Simulation summary

We ran DD-PBE0 on HSE06 geometries on O on N's site next to interstitial F in wurtzite GaN [P63mc] (charge +1, spin 1/2, about C1 symmetry, nucleus: Ga with 4 N at 1.89 to 1.95 Å, 1.89 Å from the atom with the most spin) (remark: this charge is never the stable one; the isotropic part lacks core polarization) and found that its isotropic hyperfine parameter a(⁶⁹Ga) is -101 MHz and its anisotropic part (A∥ − a_iso)/2 of the ⁶⁹Ga hyperfine interaction is 2.15 MHz.